Simulation summary

| compound | space group | theory | remark | result |
|---|---|---|---|---|
| SrAg$_{4}$P$_{2}$ | R$\bar{3}$m, No. 166 | PET-OMat-S (machine-learned potential) | - | elastic modulus C$_{44}$ 21.29 GPa; Voigt-Reuss-Hill Poisson ratio ν$_{VRH}$ 0.352; speed of sound (longitudinal, polycrystalline) 3.734 km s⁻¹; transverse acoustic velocity v$_{T}$ in polycrystalline form 1.782 km s⁻¹; Debye temperature from elastic wave velocities 219.3 K |
| C$_{3}$Si$_{5}$Ge$_{8}$ | R3m, No. 160 | PET-OMAD-S (machine-learned potential) | - | elastic modulus C$_{44}$ 51.19 GPa; Voigt-Reuss-Hill Poisson ratio ν$_{VRH}$ 0.254; Vickers hardness H$_{V}$ from an empirical formula 8.396 GPa; speed of sound (longitudinal, polycrystalline) 6.145 km s⁻¹; transverse acoustic velocity v$_{T}$ in polycrystalline form 3.527 km s⁻¹; Debye temperature from elastic wave velocities 448.5 K |
| NaMgZnBO$_{3}$Br$_{2}$ | R3, No. 146 | SevenNet-l3i5 (machine-learned potential) | - | elastic modulus C$_{44}$ 5.44 GPa; Voigt-Reuss-Hill Poisson ratio ν$_{VRH}$ 0.317; speed of sound (longitudinal, polycrystalline) 3.998 km s⁻¹; transverse acoustic velocity v$_{T}$ in polycrystalline form 2.071 km s⁻¹; Debye temperature from elastic wave velocities 246.4 K |
| ZnHg$_{2}$SeTe$_{2}$ | P3m1, No. 156 | PET-OMat-S (machine-learned potential) | - | elastic modulus C$_{44}$ 13.22 GPa; Voigt-Reuss-Hill Poisson ratio ν$_{VRH}$ 0.331; speed of sound (longitudinal, polycrystalline) 2.905 km s⁻¹; transverse acoustic velocity v$_{T}$ in polycrystalline form 1.459 km s⁻¹; Debye temperature from elastic wave velocities 152.8 K |
| SrCd$_{4}$ | I4/mmm, No. 139 | PET-MAD-S 1.6 (machine-learned potential) | doubtful: it relaxed to a cell whose proportions differ from the given one's by over 8% | elastic modulus C$_{44}$ 16.65 GPa; Voigt-Reuss-Hill Poisson ratio ν$_{VRH}$ 0.384; speed of sound (longitudinal, polycrystalline) 2.864 km s⁻¹; transverse acoustic velocity v$_{T}$ in polycrystalline form 1.241 km s⁻¹; Debye temperature from elastic wave velocities 139.5 K |
| LaSi$_{2}$NbO$_{8}$ | I$\bar{4}$m2, No. 119 | PET-OMat-S (machine-learned potential) | - | elastic modulus C$_{44}$ 51.61 GPa; Voigt-Reuss-Hill Poisson ratio ν$_{VRH}$ 0.340; speed of sound (longitudinal, polycrystalline) 7.269 km s⁻¹; transverse acoustic velocity v$_{T}$ in polycrystalline form 3.580 km s⁻¹; Debye temperature from elastic wave velocities 519.9 K |
| MgCdZn$_{3}$Se$_{5}$ | R3m, No. 160 | PET-OMat-S+D3(BJ) (machine-learned potential) | - | elastic modulus C$_{44}$ 15.94 GPa; Voigt-Reuss-Hill Poisson ratio ν$_{VRH}$ 0.341; speed of sound (longitudinal, polycrystalline) 4.090 km s⁻¹; transverse acoustic velocity v$_{T}$ in polycrystalline form 2.010 km s⁻¹; Debye temperature from elastic wave velocities 231.6 K |
| Ba$_{3}$InO$_{5}$ | I4/mcm, No. 140 | MACE-MPA-0 (machine-learned potential) | - | elastic modulus C$_{44}$ 26.52 GPa; highest Gamma-point phonon wavenumber of the calculated cell 549.3 1/cm; Voigt-Reuss-Hill Poisson ratio ν$_{VRH}$ 0.309; speed of sound (longitudinal, polycrystalline) 3.971 km s⁻¹; transverse acoustic velocity v$_{T}$ in polycrystalline form 2.086 km s⁻¹; Debye temperature from elastic wave velocities 259.2 K |